First-principles data

| Crystal | Symmetry | System | Theory | Lowest optical phonon frequency at Γ (imaginary shown as negative) [cm-1] |
|---|---|---|---|---|
| Rh₅Ge₃ | Cmmm, No. 65 | on the lattice of Rh5Sn3 | PET-OMat-S (machine-learned potential) | -92.60 |